PBEsol gives Ba2BiPbO6 (C2/m) a DOS near EF (about ±0.2 eV) of 0.130 states/eV per atom.
revPBE gives zirconium tantalum titanium silicide (ZrTa2TiSi4) (Pmm2, No. 25) (+1.5% axial strain in the [010] direction) a DOS near EF (about ±0.2 eV) of 0.550 states/eV per atom.
PBE gives AgBi2 (R-3m) (on the lattice of AgIn2) a DOS near EF (about ±0.2 eV) of 0.407 states/eV per atom, an average Fermi velocity of 12.15 10⁵ m/s, a directionally averaged bare plasma frequency of 9.056 eV, a ħω_p,ab of 9.790 eV, a Drude plasma frequency for light polarized along c of 7.373 eV and a ⟨ρλ⟩ (orientational average) of 7.943 10⁻¹⁶ Ω m².
GFN1-xTB (tight binding) predicts that InB3N4 (R3m, No. 160) (3 GPa) (remark: doubtful: it relaxed to a cell whose proportions differ from the given one's by over 8%) has a DOS near EF (about ±0.2 eV) of 0.766 states/eV per atom.